| Formula | Space group | Theory | Result | measured |
|---|---|---|---|---|
| TlNi2Se3 | R-3m | DFT-PBE | density 6.86 g/cm³; energy above competing phases 5 meV/atom; cohesive energy 3.57 eV/atom | - |
| trigonal BaIr2O6 | P-31m, No. 162 | DFT-r2SCAN | density 7.55 g/cm³; cohesive energy 5.11 eV/atom; states at Fermi level 0.103 per eV per atom | - |
| orthorhombic HfAuSi | Pnma, No. 62 | DFT-r2SCAN | density 13.16 g/cm³; energy above competing phases 33 meV/atom; cohesive energy 5.39 eV/atom; states at Fermi level 0.38 per eV per atom | - |
| tetragonal manganese(II) chloride (MnCl2) | P42/mnm, No. 136 | r2SCAN+U | density 3.02 g/cm³; energy above competing phases 15 meV/atom | MnCl2 (R-3m): density 2.98 g/cm³ (given as specific gravity) |
| tetragonal LiMnAs | P4/nmm, No. 129 | r2SCAN+rVV10 | density 4.23 g/cm³; cohesive energy 3.41 eV/atom | density 4.02 g/cm³ (LiMnP type, measured density) |
| tetragonal Li4MnO3 | I-4m2, No. 119 | DFT-r2SCAN | density 2.94 g/cm³; cohesive energy 4.21 eV/atom | - |
| BaCu4S3 | Cmcm | r2SCAN+rVV10 | density 5.74 g/cm³; energy above competing phases 7 meV/atom; cohesive energy 4.30 eV/atom | - |
| trigonal LiCrF4 | P3, No. 143 | DFT-r2SCAN | density 3.58 g/cm³; energy above competing phases 45 meV/atom; cohesive energy 4.53 eV/atom | - |
| tetragonal MnCo2 | I4/mmm, No. 139 | DFT-r2SCAN | density 8.13 g/cm³; energy above competing phases -51 meV/atom; cohesive energy 4.37 eV/atom; states at Fermi level 0.34 per eV per atom | - |
| tetragonal MnCoAl2 | P4/mmm, No. 123 | DFT-r2SCAN | density 5.62 g/cm³; energy above competing phases 19 meV/atom; cohesive energy 4.20 eV/atom; states at Fermi level 0.33 per eV per atom | - |
| orthorhombic YTi2O4 | Cmcm, No. 63 | DFT-r2SCAN | density 5.36 g/cm³; energy above competing phases 123 meV/atom; cohesive energy 6.77 eV/atom | - |
| Sr(N3)2 | C2/c | DFT-r2SCAN | density 2.71 g/cm³; cohesive energy 4.55 eV/atom | Sr(N3)2 (Fddd): density 2.73 g/cm³ |
| SrCdMn2O6 | C2221 | r2SCAN+U | density 5.92 g/cm³; energy above competing phases 55 meV/atom | - |
| monoclinic LaZrPN4 | P21/m, No. 11 | DFT-r2SCAN | density 5.74 g/cm³; energy above competing phases 42 meV/atom; cohesive energy 6.05 eV/atom | - |
| monoclinic CuCo4O5 | C2/m, No. 12 | r2SCAN+U | density 6.49 g/cm³; energy above competing phases 45 meV/atom | - |
| orthorhombic Li2PtH2 | Immm, No. 71 | DFT-r2SCAN | density 7.12 g/cm³; energy above competing phases -27 meV/atom; cohesive energy 3.25 eV/atom; states at Fermi level 0.07 per eV per atom | - |
| monoclinic AgBi6S9 | C2/m, No. 12 | r2SCAN+rVV10 | density 6.81 g/cm³; energy above competing phases 49 meV/atom; cohesive energy 3.26 eV/atom; states at Fermi level 0.23 per eV per atom | - |
| monoclinic CsHg2Br5 | P21/m, No. 11 | DFT-PBE | density 4.81 g/cm³; energy above competing phases -2 meV/atom; cohesive energy 1.84 eV/atom | - |
| orthorhombic Sr5P4 | Cmce, No. 64 | DFT-r2SCAN | density 3.71 g/cm³; energy above competing phases -29 meV/atom; cohesive energy 3.79 eV/atom | - |
| monoclinic Ca6Bi2O9 | P2, No. 3 | DFT-r2SCAN | density 5.03 g/cm³; energy above competing phases 70 meV/atom; cohesive energy 5.10 eV/atom | - |
| orthorhombic PrPt | Cmcm, No. 63 | DFT-r2SCAN | density 11.35 g/cm³; energy above competing phases -89 meV/atom; states at Fermi level 0.67 per eV per atom | - |
| monoclinic CaB2C4 | C2, No. 5 | DFT-r2SCAN | density 2.30 g/cm³; cohesive energy 6.74 eV/atom | - |
| (H3O)UO2(PO4)·3H2O | P21 | r2SCAN+rVV10 | density 3.49 g/cm³; energy above competing phases -14 meV/atom; cohesive energy 4.53 eV/atom | (H3O)2(UO2)2(PO4)2(H2O)6 (chernikovite, P4/nmm): density 3.27 g/cm³ (from X-ray cell) |
| monoclinic MnVO4 | P2/c, No. 13 | DFT-r2SCAN | density 4.98 g/cm³; cohesive energy 5.52 eV/atom; states at Fermi level 0.251 per eV per atom | - |